Calculated properties

We ran PBEsol on Hg5SeTe4 [I-4m2, no. 119] ([001], [110] shear strain component = +5.4%) and found that its energy difference ΔE with respect to the unstrained lattice is 5.995 meV per atom and its shear stress τ is 1.068 GPa.